Simulation summary

With DFT-r2SCAN, we obtain for ordered MgSe0.5S0.5 (112) (space group P-4m2) an ionization potential of 6.45 eV.
With r2SCAN+rVV10, we obtain for the (010) surface plane of LaNb(PO4)2(SO4) (space group Cc) an ionization potential of 7.75 eV.
Calculations on ordered KTe0.5S1.5 (011) (space group P21/c) with r2SCAN+rVV10 yield an ionization potential of 5.46 eV.
With DFT-r2SCAN, we obtain for lanthanum copper oxyselenide (102) (space group P4/nmm) an ionization potential of 3.65 eV.
With DFT-r2SCAN, we obtain for GeSi2O6 (11-1) (space group C2/c) an ionization potential of 8.57 eV.
Calculations on Rb3Bi2I6Br3 (0001) (space group P-3m1) with r2SCAN+rVV10 yield an ionization potential of 6.27 eV.
Calculations on the (114) surface of Mg4TeSe2S (space group P-4m2) with DFT-r2SCAN yield an ionization potential of 6.00 eV.
Calculations on the (100) surface of IrAsTe (space group P213) with r2SCAN+rVV10 yield an ionization potential of 5.08 eV.
Calculations on åkermanite-type Ba2CoGe2O7 (201) with DFT-r2SCAN yield an ionization potential of 4.63 eV.
With r2SCAN+rVV10, we obtain for BaGa2Te2Se2 (011) (space group Cccm) an ionization potential of 5.73 eV.
With DFT-r2SCAN, we obtain for K3LiPtO4 (010) (space group C2/c) an ionization potential of 2.56 eV.
With DFT-r2SCAN, we obtain for Hg2Mo2O7 (10-4) (space group P2/c) an ionization potential of 7.13 eV.
Calculations on the (010) surface of Ba2LaInSe5 (space group Cmc21) with r2SCAN+rVV10 yield an ionization potential of 5.58 eV.
Calculations on Mg4MnO5 (010) (space group Immm) with DFT-r2SCAN yield an ionization potential of 3.19 eV.
With DFT-r2SCAN, we obtain for the (01-12) surface of ScInO3 (space group R-3) an ionization potential of 5.93 eV.
With DFT-r2SCAN, we obtain for Cs2SiS3 (11-1) (space group C2/m) an ionization potential of 4.24 eV.
With r2SCAN+rVV10, we obtain for AuPS4 (110) (space group P-1) an ionization potential of 6.03 eV.
With r2SCAN+rVV10, we obtain for the (110) surface of ZnGa2GeN4 (space group Pmn21) an ionization potential of 5.95 eV.
Calculations on the (102) surface of TlAgZn2S4 (space group I-42m) with DFT-r2SCAN yield an ionization potential of 5.87 eV.
Calculations on Cu2CdSnSe2S2 (100) (space group C2) with r2SCAN+rVV10 yield an ionization potential of 5.08 eV.
With DFT-r2SCAN, we obtain for ordered Cs0.5K0.5ClO4 (10-14) (space group R-3m) an ionization potential of 7.56 eV.
With r2SCAN+rVV10, we obtain for MgMo3S4 (010) (space group P-1) an ionization potential of 4.91 eV.
Calculations on beta-NaCaAlF6 (03-32) with DFT-r2SCAN yield an ionization potential of 7.40 eV.
With DFT-r2SCAN, we obtain for Ag2BeSnS4 (110) (space group I-42m) an ionization potential of 5.97 eV.
With DFT-r2SCAN, we obtain for Bi2SeS2 (0001) (space group R-3m) an ionization potential of 6.60 eV.
With DFT-r2SCAN, we obtain for SrCoO2 (110) (space group Cmcm) an ionization potential of 1.96 eV.
With r2SCAN+rVV10, we obtain for Sr3AlSb3 (001) (space group Cmce) an ionization potential of 3.72 eV.
With DFT-r2SCAN, we obtain for CaSnTeO6 (0001) (space group P312) an ionization potential of 5.63 eV.
With r2SCAN+U, we obtain for CuNiMnO4 (110) (space group P4122) an ionization potential of 5.55 eV.
With r2SCAN+rVV10, we obtain for the (001) surface of AgBiS2 (space group Pnma) an ionization potential of 5.91 eV.
With r2SCAN+rVV10, we obtain for the (001) surface of KAg3Te2 (space group C2/m) an ionization potential of 2.99 eV.
With r2SCAN+rVV10, we obtain for Mg3SeS2 (010) (space group Cc) an ionization potential of 6.58 eV.